Computed values

Within DFT (PBEsol), TiHfSrBaO$_{6}$ [F$\bar{4}$3m, #216] is found to have a crystallographic density D$_{x}$ of 6.962 g/cm^3, a nearest-neighbor distance averaged over all atoms of 2.151 Å, a lattice parameter along the a axis of 8.052 Å and an average nearest-neighbor distance at the 6-coordinate Ti site of 1.964 Å. Ni2Ge3 [P-3m1] was studied in DFT (PBEsol), where its crystallographic density D$_{x}$ equals 7.761 g/cm^3, its nearest-neighbor distance averaged over all atoms equals 2.452 Å, its lattice parameter along the a axis equals 4.081 Å, its lattice parameter c equals 4.975 Å and its average Ge-site bond length (first coordination sphere) equals 2.658 Å. Within DFT (PBE), InPbLi$_{2}$ [Cmcm, #63] is found to have a crystallographic density D$_{x}$ of 6.508 g/cm^3 and a nearest-neighbor distance averaged over all atoms of 2.995 Å. MnV2O4 [Fd-3m] was studied in DFT (PBEsol) (remark: not the ground state), where its crystallographic density D$_{x}$ equals 4.933 g/cm^3, its nearest-neighbor distance averaged over all atoms equals 1.991 Å, its lattice parameter along the a axis equals 8.409 Å and its average nearest-neighbor distance at the 6-coordinate V site equals 2.014 Å. Experiment gives MnV2O4 (Fd-3m) a density of 4.76 g/cm³ (cubic spinel, pycnometry) and a = 8.518 Å (cubic spinel, 298 K). Hg$_{5}$SeTe$_{4}$ [R3m, #160] was studied in DFT (PBEsol), where its crystallographic density D$_{x}$ equals 7.876 g/cm^3, its nearest-neighbor distance averaged over all atoms equals 2.774 Å, its lattice parameter along the a axis equals 4.564 Å, its lattice parameter c equals 55.84 Å and its average nearest-neighbor distance at the 4-coordinate Hg site equals 2.795 Å. Within r2SCAN meta-GGA, TaTiHfN$_{3}$ [P$\bar{3}$m1, #164] is found to have a crystallographic density D$_{x}$ of 11.73 g/cm^3, a nearest-neighbor distance averaged over all atoms of 2.184 Å, a lattice parameter along the a axis of 3.113 Å, a lattice parameter c of 15.16 Å and an average nearest-neighbor distance at the 6-coordinate Ta site of 2.198 Å. Within DFT (PBE), Al$_{2}$AgTi [P3m1, #156] is found to have a crystallographic density D$_{x}$ of 5.180 g/cm^3, a nearest-neighbor distance averaged over all atoms of 2.817 Å, a lattice parameter along the a axis of 2.896 Å, a lattice parameter c of 9.254 Å and an average nearest-neighbor distance at the 12-coordinate Ag site of 2.898 Å. wurtzite BAs [P6$_{3}$mc, #186] was studied in DFT (PBEsol), where its crystallographic density D$_{x}$ equals 5.239 g/cm^3, its nearest-neighbor distance averaged over all atoms equals 2.062 Å, its lattice parameter along the a axis equals 3.359 Å, its lattice parameter c equals 5.561 Å and its shortest interatomic distance involving B equals 2.062 Å. When BAs (zincblende, F-43m) is measured, the density is 5.22 g/cm³ (300 K). ScBN$_{2}$ [Cm, #8] was studied in DFT (PBE), where its crystallographic density D$_{x}$ equals 2.995 g/cm^3, its nearest-neighbor distance averaged over all atoms equals 1.572 Å, its lattice parameter along the a axis equals 10.01 Å, its b equals 3.077 Å, its lattice parameter c equals 7.483 Å and its conventional unit cell angle β equals 126.2 degrees. Within DFT (PBE), Li$_{2}$Ba [P6/mmm, #191] is found to have a crystallographic density D$_{x}$ of 2.224 g/cm^3, a nearest-neighbor distance averaged over all atoms of 3.317 Å, a lattice parameter along the a axis of 5.292 Å, a lattice parameter c of 4.657 Å and an average nearest-neighbor distance at the 3-coordinate Li site of 3.055 Å. Within DFT (PBE), Zr3TiN2 [Imma] (Imm2 order) is found to have a crystallographic density D$_{x}$ of 6.364 g/cm^3, a nearest-neighbor distance averaged over all atoms of 2.190 Å, a lattice parameter along the a axis of 6.477 Å, a b of 7.652 Å and a lattice parameter c of 7.361 Å. Hf$_{2}$SnBaO$_{6}$ [Pmm2, #25] was studied in DFT (PBEsol), where its crystallographic density D$_{x}$ equals 8.327 g/cm^3, its nearest-neighbor distance averaged over all atoms equals 2.151 Å, its lattice parameter along the a axis equals 4.127 Å, its b equals 8.252 Å, its lattice parameter c equals 4.152 Å and its average nearest-neighbor distance at the 4-coordinate Sn site equals 2.392 Å. CsBMo$_{2}$O$_{8}$ [P$\bar{3}$m1, #164] was studied in DFT (PBEsol), where its crystallographic density D$_{x}$ equals 3.906 g/cm^3, its nearest-neighbor distance averaged over all atoms equals 1.823 Å, its lattice parameter along the a axis equals 5.296 Å, its lattice parameter c equals 8.115 Å and its average nearest-neighbor distance at the 6-coordinate B site equals 1.682 Å. NiAgK$_{2}$F$_{6}$ [Fm$\bar{3}$m, #225] was studied in DFT (PBE), where its crystallographic density D$_{x}$ equals 3.938 g/cm^3, its nearest-neighbor distance averaged over all atoms equals 2.187 Å, its lattice parameter along the a axis equals 8.458 Å and its average nearest-neighbor distance at the 6-coordinate Ni site equals 1.942 Å. Within DFT (PBE), WVO$_{5}$ [Pmn2$_{1}$, #31] (spins alternating (001) planes) is found to have a crystallographic density D$_{x}$ of 5.653 g/cm^3 and a nearest-neighbor distance averaged over all atoms of 1.791 Å. Within DFT (PBE), B2 TiZn [Pm-3m] is found to have a crystallographic density D$_{x}$ of 6.034 g/cm^3, a nearest-neighbor distance averaged over all atoms of 2.725 Å, a lattice parameter along the a axis of 3.147 Å and an average nearest-neighbor distance at the 8-coordinate Ti site of 2.725 Å. In the lab, it shows a = 3.146 Å (B2 (CsCl type)).